Computed values

| compound | case | theory | remark | activation barrier [eV] |
|---|---|---|---|---|
| α-cristobalite SiO$_{2}$(101) surface with a single-silanol density of 4.9 nm⁻² | reaction O-Sn(NMe2)3* → O-Sn(NMe2)(NMeCH2)* + HNMe2 (hydrogen transfer between ligands; following O-H* + Sn(NMe2)4 → O-Sn(NMe2)3* + HNMe2; the grafted Sn is bonded to one O of the surface), lateral cell area of 1.63 nm² | RPBE//r²SCAN+rVV10 | not checked against measurements; a lower path may exist | 2.14 |